DFT results

chalcopyrite AgGaSe2; PBE0; computed electronic band gap: 2.0 eV [lab value: band gap 1.8 eV (chalcopyrite, 298 K)]
Ca5(BO3)3F (space group Cm), on the r2SCAN structure; G₀W₀@HSE06; computed electronic band gap: 7.8 eV